DFT results

| Formula | Symmetry | Case | Functional | Remark | Result |
|---|---|---|---|---|---|
| tetragonal MoSi2 | I4/mmm, #139 | Ru(Mo) defect | PBEsol | not checked against measurements | ΔEf relative to the most stable Ru site (Mo-rich limit set by E_f = 0 for a native defect) 0.74 eV; ΔEf relative to the most stable Ru site (Si-rich limit set by E_f = 0 for a native defect) 0.00 eV; E_f − E_f,min for Ru sites at mid-range chemical potentials 0.00 eV |
| HfO2 + 3.12 at.% Sr (cation basis), orthorhombic Pbca, antipolar, with 1.56% of O sites empty to balance the dopant charge | - | epitaxially strained to the (001) plane of the polar phase at 0% biaxial strain, in its own lowest-energy orientation, single Hf31SrO63 SQS | r2SCAN+rVV10 | not checked against measurements | ΔE vs. polar Pca21 film -18.3 meV per formula unit |
| non-crystalline AlN | - | one H2O molecule, at rest in the deepest energy well of a single cell, centered 2.15 Å from the closest atom of the undisturbed matrix, with a closest contact of 1.44 Å between H and N | r2SCAN+rVV10 | a learned potential made the glass; for the intact gas, which may also react with the glass | net charge of the molecule from Bader analysis -0.24 e; longest intramolecular bond length 1.092 angstrom; max. atomic displ. (host atoms) 0.28 angstrom; strain energy stored in the glass 0.84 eV |
| SiO2(101) surface (α-cristobalite) bearing 4.9 OH/nm² as single silanols | - | reaction O-BCl2* + NH3 → O-BCl(NH2)* + HCl (co-reactant's ligand exchange; following O-H* + BCl3 → O-BCl2* + HCl; the grafted B is bonded to one O of the surface), 1.63 nm² simulation cell | RPBE//r2SCAN+rVV10 | not checked against measurements; other bonds change too | reaction energy after desorption of the gaseous product, relative to the separated reactants -0.43 eV |
| rhombohedral Lu2Zn17 | R-3m, #166 | - | r²SCAN | - | hexagonal lattice constant a 8.792 angstrom; c (hexagonal axes) 12.897 angstrom |
| romarchite (SnO) | - | N(i) defect | r2SCAN+rVV10 with HSE06 band edges | a further charge may be stable; a lower state may be missing; this method missed its lab check | highest stable defect charge state 0.00 e; lowest stable defect charge state -1 e |
| TiN(111), with a full layer of NH in the places of the next N | - | band of the bend of NH bonded to three Ti (the 2nd highest in wavenumber of 3 such; 10 modes per cell), slab model with a cell area of 0.9 nm² | PBEsol | such values missed their lab check in r2SCAN+rVV10; an idealized termination; less sure, as it couples to atoms that were held | intensity-weighted harmonic frequency ΣI_iω_i/ΣI_i 612 cm⁻¹ |
| gaseous SiH2Et | - | name: ethyldihydridosilicon | ωB97M-V//ωB97X-D3(BJ) | - | silicon 3p content of the orbital containing the added electron in the relaxed negative ion 71 %; silicon 3s content of the orbital containing the added electron in the relaxed negative ion 17 %; hydrogen 1s content of the orbital containing the added electron in the relaxed negative ion 5 %; r_rms (added-electron orbital, anion at its optimized geometry) 1.9 angstrom |
| 4H-SiC | - | Li(C) defect, 4H, C(k) site, q = +3, off-center Li (vacancy-interstitial-like), no phonon-carrier scattering, n_def = 1×10²⁰ cm⁻³, orientational average | r2SCAN + T-matrix and Boltzmann transport | this method missed its lab check on dopants that give free carriers; the defect's scattering is probably a little low | loss of lattice thermal conductivity (LTC) at 300 K 61 %; defect-induced thermal resistivity at 300 K 3.6 m K/kW |
| perovskite BaTiO3 | - | (111) film at -2% biaxial strain, space group R3m | r2SCAN+rVV10 | not checked against measurements | calculated band gap 2.6 eV |
| gas-phase reaction Zr(N(CH3)2)3Cp → Zr(CH3NCH2)(N(CH3)2)Cp + HN(CH3)2 | - | - | PBE0-D3(BJ) | - | TS imaginary mode frequency (absolute value) 1412 cm⁻¹; C-H bond length in the transition state (breaking bond) 1.499 angstrom; Zr-N bond length in the transition state (breaking bond) 2.249 angstrom; forming N-H bond distance at the TS 1.299 angstrom |
| 2H-MoS2 | P63/mmc | interstitial Ar | r2SCAN+rVV10 | - | r_min(Ar–S), charge state q = 0 2.66 angstrom |
| gas-phase protolytic ligand exchange between PtCl2(CO)2 and CH3CH(CH3)OH forming Pt(CH3CH(CH3)O)Cl(CO)2 and HCl | - | - | PBE0-D3(BJ)//ωB97X-D3(BJ) | the same calculation in ωB97M-V missed its lab check on transition metals' reaction enthalpies | molar reaction enthalpy ΔrH at T = 298 K 75.3 kJ mol⁻¹ |
| alpha-Al2O3 | R-3c | Mo on Al's site, neutral, 3 unpaired electrons, 1e20 defects/cm³, averaged over directions | HSE06 (partly with r2SCAN force constants) + T-matrix and Boltzmann transport | the same calculation in r2SCAN missed its lab check; leaves out scattering by the defect's spin or reorientation | phonon thermal conductivity at 300 K with the defect's mass mismatch but unchanged force constants 30.2 W/(m·K); lattice thermal conductivity κL at 300 K including only the force-constant perturbation of the defect 34.3 W/(m·K) |
| Si | - | Sb(Si)–C(Si) pair, charge 0, spin 1/2, about C3v symmetry, nucleus: Si with 4 Si at 2.36 Å, 8.08 Å from the atom with the most spin, mean of 3 alike | HSE06 | the isotropic part lacks core polarization | isotropic part of the ²⁹Si hyperfine tensor -20.8 MHz; anisotropic part b of the silicon-29 hyperfine interaction (where A∥ = a + 2b) -1.18 MHz |
| t-ZrO2 (001) slab in vacuum (P42/nmc, 4 cation layers) | - | bare slab, lateral cell dimensions optimized, areas based on the original cut, indices in the 3.6 × 3.6 × 5.2 Å basis | one-shot HSE06 on r2SCAN+rVV10 orbitals and geometries | not checked against measurements | bulk energy of the parent phase with respect to monoclinic P21/c bulk 96.6 meV per cation |
| bulk CuCl2 crystal | C2/m | etch reaction CuCl2(s) + CH3OH(g) → CuCl(OCH3)(g) + HCl(g) | HSE06-D3(BJ)//r2SCAN+rVV10 | only r2SCAN+rVV10 has a lab check's verdict | ΔE_rxn per atom removed (overall reaction) 2.77 eV |
| In-Ga-Zn oxide (amorphous, 4:2:3 metal atomic ratio) | - | O atom (bonded to 4 In; 3.18 Å from the defect) at an O vacancy (charge 0; the missing O was bonded to 2 In, 1 Ga and 1 Zn; nearest metals In at 1.7 Å, Zn at 1.9 Å, In at 2.5 Å, Ga at 2.6 Å and Zn at 3.5 Å) | r²SCAN | not checked against measurements; a learned potential made the glass; it may ionize in a larger cell; with the core hole its sign may differ | initial-state chemical shift of the O 1s binding energy from its mean in the defect-free film 0.30 eV; initial-state oxygen 1s core-electron binding energy minus that of the same atom without the defect -0.05 eV |
| CuAu-type In0.5Ga0.5As | - | V(Ga) defect, chemically ordered alloy, most stable configuration at every charge state | r²SCAN | one charge would lose its carrier to a band; not checked against measurements | charge-state transition level (2−/3−) referenced to the VBM 0.38 eV; pressure coefficient of ε(-2/-3) − EV 5 meV/GPa; pressure derivative of the (-2/-3) level depth below the conduction-band minimum 91 meV/GPa |
| Ta atom inserted into amorphous Ta4N5 | - | starting positions at the largest voids, after relaxation, mean over sites | PBEsol on r2SCAN geometries | not checked against measurements; a learned potential made the glass; the glass settled further at some sites | solution energy relative to bulk Ta -0.26 eV |
| the Σ5 (310)[001] symmetric tilt grain boundary in rutile SnO2 | - | - | HSE06 | not checked against measurements | grain boundary energy 1.179 J m-2 |
| single Ir atom inserted into an amorphous SiN:H network with 20 at.% H | - | defect charge -1, EF at mid-gap, mean over cells (lowest-energy site in each) | PBEsol on r2SCAN geometries | not checked against measurements; the glass is a bond-switching model; this method may prefer other sites | solution energy relative to bulk Ir 1.14 eV; solution energy relative to an isolated Ir atom -7.24 eV |
| bare Ru(0001) | - | reaction Hf(NO3)4 → HfN4O12* (with its ring open) at a full inhibitor layer of bis(dimethylamino)dimethylsilane (bound by SiMe2(NMe2)2 → SiC6H17N2* + ½ H2; 1.9 per nm²), 1.57 nm² cell, gas at 10 Pa | transition-state theory on optB88-vdW//r2SCAN+rVV10 | not checked against measurements; the inhibitors move aside, over an unknown barrier; with estimated vibrations | Arrhenius activation energy for reaction from the adsorbed state (250 °C) 0.24 eV; log10 of the rate constant from the adsorbed state in s⁻¹ at 250 °C 10.8; common logarithm of the rate coefficient for the reverse process (per second) at 250 °C 2.3; log10 γ (γ = reaction probability per collision) at 250 °C 0.0 |
| a single Co adatom on one layer of pseudomorphic Zn on Cu(111) | - | - | transition-state theory on RPBE with r2SCAN+rVV10's prefactor | not checked against measurements; the added element's arrangement is assumed; only a scale, as the barrier is under 3 kT | hopping rate per path in the easiest direction at 25 °C 6.6e+11 s⁻¹; hopping rate per path in the easiest direction at 100 °C 8.8e+11 s⁻¹; hopping rate per path in the easiest direction at 250 °C 1.2e+12 s⁻¹; hopping rate per path in the easiest direction at 400 °C 1.5e+12 s⁻¹ |
| pristine NiSi(010) in the Pnma setting with b as the smallest lattice parameter | - | B atom (bonded to 4 H and B) of intact adsorbed B2H6, θ = 0.89 nm⁻² | r2SCAN+rVV10 | the thin slab distorts; the surface is metastable, as it has a lower form; at best metastable, as a reacted form is lower; a bond of the surface opens | shortest B–H bond length 1.19 angstrom; largest bond length d(B–H) 1.31 angstrom; internuclear distance of the boron-boron bond 1.78 angstrom; Δz above the uppermost heavy atom of the adsorbate-free surface 3.5 angstrom |
| clean GaN(10-10) surface | - | reaction B(C2H5)3(g) → B(C2H5)2* + C2H5* (dissociative adsorption; B(C2H5)2 goes to the N atom and C2H5 to the Ga atom) at two bonded surface atoms (bare Ga and bare N), 1.32 nm² simulation cell | RPBE//r2SCAN+rVV10 | not checked against measurements | adsorption energy before reaction, E(adsorbed) − E(separated) 0.24 eV; energy of reaction, from isolated reactants to product -0.93 eV |
| In-Ga-Zn oxide (amorphous, 5:1:3 metal atomic ratio) | - | In atom (bonded to 5 O at 1.99 to 2.46 Å), pristine, quenched model 4 | r²SCAN | such values missed their lab check, which had only other elements; a learned potential made the glass | ¹¹⁵In NQCC (C_Q) -398 MHz; quadrupolar asymmetry 0.50 |
| gaseous IrO2 | - | N2 bath gas at 100 Pa, reactant at 10 Pa | unimolecular rate theory on ωB97M(2)//PBE0-D3(BJ) | the same calculation in ωB97M-V missed its lab check on main-group rates; far from the other functionals | log10 of the total unimolecular decomposition rate constant in s⁻¹ at 100 °C, one-step channels -62.1; log10 of the total unimolecular decomposition rate constant in s⁻¹ at 200 °C, one-step channels -46.9; log10 of the total unimolecular decomposition rate constant in s⁻¹ at 300 °C, one-step channels -37.1; log10 of the total unimolecular decomposition rate constant in s⁻¹ at 400 °C, one-step channels -30.2 |
| coherently strained Pt film on clean W-terminated WC(0001) | - | - | PBEsol | the same calculation in r2SCAN+rVV10 missed its lab check on wetting | ΔE per atom for adding monolayer 1 from unstrained bulk metal (< 0 for wetting) -1.07 eV; per-atom energy of added monolayer 2 with the unstrained bulk metal as zero -0.08 eV; per-atom energy of added monolayer 3 with the unstrained bulk metal as zero 0.31 eV; surface energy change Δγ at 1 ML, with the film metal referenced to its bulk -2.35 J m-2 |
| clean AlN(0001)-2×2 with Al adatoms | - | neutral In atom on Al's site, 1.00 nm² cell | rev-vdW-DF2//r2SCAN+rVV10 | r2SCAN+rVV10 missed its lab check | segregation energy from the fifth atomic layer to an adatom's place (negative if favourable) -3.84 eV; segregation energy from the fifth atomic layer to the top atomic layer (a site that bears an adatom) (negative if favourable) -1.89 eV; segregation energy from the fifth atomic layer to the top atomic layer (a threefold site) (negative if favourable) -1.87 eV; segregation energy from the fifth atomic layer to the third atomic layer (negative if favourable) -0.09 eV |
| Pd | Fm-3m | C trapped at a vacancy, C next to 5 Pd | r²SCAN | run without spin, though r2SCAN would give the crystal moments; rough, from a coarse k-mesh | Ω_rel 2.8 Å3 |
| rhombohedral ZnInGaO4 | R3m, #160 | S(O) defect, Wyckoff 3a site, coordinated by 1 Ga and 3 Zn, mean neighbour distance 1.98 Å | r2SCAN with HSE06 band edges | such peaks were too low in GaN | PL peak position for radiative electron capture by the +1 charge state 1.61 eV |